formula, space group, method, theoretical band gap [eV]
cubic CaYPdGa, #216, HSE, 0.0